DFT results

When PbSn2Te3 (Immm) is calculated with hybrid DFT (HSE06) (remark: doubtful: it includes the strain energy of another functional's geometry), the E_f is -0.33 eV atom⁻¹. When HfIn₂Ru₈Sc₅ (P2/m, no. 10) is calculated with DFT (r2SCAN), the E_f is -0.52 eV atom⁻¹. When FrI₂K (R3̄m, no. 166) is calculated with TM (remark: doubtful: it includes the strain energy of another functional's geometry), the E_f is -1.67 eV atom⁻¹. We ran MACE-MPA-0 (machine-learned potential) on LaMgZn (P6̄2m, no. 189) and found that its E_f is -0.27 eV atom⁻¹.